Calculated properties

Calculations on NaVF5 in C2/c with r2SCAN+U yield a density of 2.86 g/cm³ and an energy above competing phases of -10 meV/atom. Calculations on (NO2)Zr4(NO3)(PO4)(SO4)F11 in P1 with HSEsol yield a computed least direct gap of 4.41 eV, a computed band gap with spin-orbit coupling of 4.40 eV, a density of 2.25 g/cm³ and an energy above competing phases of 68 meV/atom. Calculations on monoclinic SiP2N4S in P21 with r2SCAN+rVV10 yield a density of 2.87 g/cm³, an energy above competing phases of 45 meV/atom and a cohesive energy of 4.90 eV/atom. With DFT-HSE06, we obtain for orthorhombic Ac5Ge8 in Fdd2 a computed band gap of 0.00 eV. Calculations on monoclinic Y2Mn2CoGa in C2/m with DFT-r2SCAN yield a shear modulus of 43 GPa and a Young's modulus of 108 GPa. Calculations on Ir6Ge in C2/m with DFT-r2SCAN yield a density of 19.78 g/cm³, an energy above competing phases of 28 meV/atom, a cohesive energy of 6.73 eV/atom and a states at Fermi level of 0.75 per eV per atom. Calculations on ScGa2N3 in P3m1 with DFT-r2SCAN yield a density of 5.49 g/cm³, an energy above competing phases of 35 meV/atom, a cohesive energy of 5.14 eV/atom and a states at Fermi level of 0.07 per eV per atom. With r2SCAN+rVV10, we obtain for monoclinic ScSn2Bi3 in Pm a volume of 32.6 Å³ per atom. With DD-r2SCANH with spin-orbit coupling, we obtain for ZnAl2S4 in P1 an excess of the least direct gap over the band gap by DD-r2SCANH of 0.00 eV. With PBEsol+DMFT at 600 K with a fixed double counting, paramagnetic, we obtain for Cr3Co7Ga6 in R-3m a paramagnet's gap by DMFT of 0.0 eV, a mass enhancement by DMFT of 1.80, an electronic heat capacity coefficient γ by DMFT, per formula unit of 94.0 mJ/(mol K²), an instantaneous local moment by DMFT of 2.22 μB and a lasting local moment by DMFT of 0.80 μB. Calculations on Ni2Sc2O5 in P-1 with r2SCAN+U yield a formation energy of -2.68 eV per atom. With r2SCAN+rVV10, we obtain for the (001) face of tetragonal VTe in P4/nmm an ionization energy of 4.98 eV. Calculations on rhombohedral Sc2O3 in R-3c with DFT-r2SCAN yield a formation energy of -3.82 eV per atom. Measurements on Sc2O3 (C-type, Ia-3) find a formation enthalpy of -1906 kJ/mol. Calculations on NiHfO3 in R3c with r2SCAN+U yield a density of 8.43 g/cm³. With DFT-PBEsol, we obtain for orthorhombic V7Tc7Ni3Al4B14 in Amm2 a computed band gap of 0.00 eV. With r2SCAN+rVV10, we obtain for monoclinic Sc(AsF6)F2 in P21/c a volume of 14.0 Å³ per atom. With r2SCAN+rVV10, we obtain for monoclinic Cr4Sb2P3 in C2/m a largest atomic moment of 2.61 μB, a magnetisation of 0.00 T and a size of the spin polarisation at Fermi level of 0.00 %. With DFT-r2SCAN, we obtain for Gd2NbO5 in P2/c a magnetic moment of 0.00 μB per atom. With DFT-r2SCAN, we obtain for monoclinic Ba3ScInN4 in C2/c a formation energy of -0.89 eV per atom. With r2SCAN+U, we obtain for SrFeSi2O6 in P63/mcm a density of 4.21 g/cm³ and an energy above competing phases of 218 meV/atom. With r2SCAN+rVV10, we obtain for MoCr2Mn2 in I4/mmm a volume of 13.6 Å³ per atom. Calculations on tetragonal TiBe12 with DFT-r2SCAN yield a formation energy of -0.16 eV per atom. Calculations on MnFe in R-3m with DFT (LDA) yield a gain of a non-collinear order over the lowest collinear one of 43.6 meV per magnetic atom, a gain of a non-collinear order with the crystal held of 43.3 meV per magnetic atom, a gain of a non-coplanar order over the lowest flat or collinear one of 12.9 meV per magnetic atom, a gain of the lowest order found, collinear or not, over the try's own of 142.0 meV per magnetic atom, an angle between the nearest spins that lie on no one line of 109 ° and a net moment per magnetic atom with spins free to turn of 0.00 μB. Calculations on AuWSe3 in P21/m with r2SCAN+rVV10 yield a density of 8.86 g/cm³, an energy above competing phases of 50 meV/atom and a cohesive energy of 4.42 eV/atom. Calculations on KSrTiOsO6 in F-43m with r2SCAN+U yield a shear modulus of 115 GPa and a Young's modulus of 288 GPa. With DFT-r2SCAN, we obtain for Ti3FeN in Pm-3m a density of 5.25 g/cm³, an energy above competing phases of 130 meV/atom, a cohesive energy of 5.54 eV/atom and a states at Fermi level of 0.51 per eV per atom. With r2SCAN+rVV10, we obtain for trigonal CrTe3 in P-31m a magnetic moment of 0.00 μB per atom. With DFT-r2SCAN, we obtain for BaMo2N4 in Cmc21 (no spin) a formation energy of -0.60 eV per atom. Calculations on orthorhombic Cu2AuGe in Pmma with DFT-r2SCAN yield a volume of 15.9 Å³ per atom. Calculations on tetragonal TcAl2 in I4/mmm with DFT-r2SCAN yield a density of 5.87 g/cm³, an energy above competing phases of 68 meV/atom, a cohesive energy of 4.93 eV/atom and a states at Fermi level of 0.66 per eV per atom. With DFT-r2SCAN, we obtain for the (100) face of cubic Zn2Co3IrS8 in P4332 (no spin) (remark: may be polar) a surface energy of 1.09 J/m². With r2SCAN0, we obtain for orthorhombic Cs2LiCl3 in Pnma a volume of 33.3 Å³ per atom.